DFT results

HSE06 gives the (010) surface of MgSbSe2I (C2/m) (8.1 Å film) a valence band maximum below the vacuum level of 6.18 eV.

PBEsol+DMFT predicts that ScRh2Sn (P4/mmm) (remark: doubtful: the result may owe much to the strain of another method's geometry) has a mass enhancement m*/m of 1.063.

r2SCAN+D3(BJ)-ATM predicts that SrBeSbH (P3m1) has a formation enthalpy of -0.75 eV per atom.

HSE06 predicts that a (10-10) film of LuAgSn (~8 Å thick, outermost Ag replaced by Li) has a computed E_gap of 0.00 eV.

HSE06 predicts that yttrium tetraboride (P4/mbm) has an average DOS within approximately ±0.4 eV of the Fermi level of 0.091 states/eV per atom.

PBEsol predicts that Ga(Ge) (next to 3 In) in Ba3In2Ge4 (C2/m) (1/12 substitution) has a substitution energy E_sub of 0.31 eV.

PET-MAD-S 1.6 (machine-learned potential) predicts that TaMo8 (I4/mmm) (remark: without LO-TO splitting) has a highest optical phonon frequency at Γ of 231 1/cm.

AM05 gives K(Ba) in Ba2Pd3Ga4Sn (C222) (1/6 substitution) an average DOS within approximately ±0.4 eV of the Fermi level of 0.487 states/eV per atom.